Computed values

Calculations on a substitutional phosphorus impurity at the fluorine site in alpha-CaF₂ with HSE06 yield an off-centre displacement of the P atom at charge +2 of 2.88 Å.